Simulation summary

According to r2SCAN+rVV10, VTe2 (C2/m) has an E_exf (no vdW term) of 4.7 meV Å⁻².